formula, space group, theory, result
C₄H₆ClLiO₆, "P1̄, No. 2", r2SCAN+rVV10 shifted to the HSE06 gap, static index of refraction (electronic only) 1.56; electronic contribution to the dielectric constant 2.43; refractive index at a wavelength of 589 nm 1.57; long-wavelength Δn 0.084; birefringence at a wavelength of 589 nm 0.088; Abbe's number 73
CuScSb₂S₅, "Cmc2₁, No. 36", HSE, calculated energy gap 1.6 eV
Zr₂Ru₅SiB₂, "P4/mbm, No. 127", r²SCAN, optical reflectivity R at 450 nm 49 %; optical reflectivity R at 550 nm 48 %; optical reflectivity R at 633 nm 49 %; optical reflectivity R at 650 nm 50 %
Ta2VRu, Fm-3m, r²SCAN, Ta–Ru nearest-neighbor distance 2.73 angstrom; Ta–V nearest-neighbor distance 2.73 angstrom
Y6IrSn2, P-62m, r²SCAN, average volume per atom 28 Å^3/atom
Zr5MnSb2, I4/mcm, r²SCAN, absolute value of the nuclear quadrupole coupling constant of antimony 154 MHz; highest Sb NQR frequency 40.8 MHz
Ca₂InF₇, "P2₁/c, No. 14", r²SCAN, principal component of the electric field gradient at the indium site -4.15 ×10²¹ V/m²; EFG asymmetry parameter η at the In site 0.50; absolute value of the nuclear quadrupole coupling constant of indium 77.5 MHz; highest In NQR frequency 12.6 MHz
Na2PbNpF8, Pmmm, r²SCAN, 300 K effective density of valence-band states N_V 1e+21 per cm³; energy offset ΔE to the next same-spin valence band 0.01 eV; separation of the valence-band edges of the two spin channels 0.29 eV
Pu₂Rh₂In, "P4/mbm, No. 127", r²SCAN, total magnetic moment per atom 2.0 μB per atom
Tl₆HgBr₈, "R3̄, No. 148", r²SCAN, band gap E_g neglecting spin-orbit coupling (r2SCAN) 2.10 eV
potassium sulphide, "P6₃/mmc, No. 194", r2SCAN+rVV10, band gap pressure coefficient 173 meV/GPa; calculated ∂E_g/∂(ln V) -3.84 eV; calculated hydrostatic deformation potential of the lowest direct gap (dE/d ln V) -3.84 eV; inverse volume compressibility 22.2 GPa
Sr₃Ta₂O₈, "R3̄m, No. 166", r2SCAN shifted to the HSE06 gap, n(E ⊥ c) at 589 nm 1.87; refractive index along the c axis at 589 nm 1.90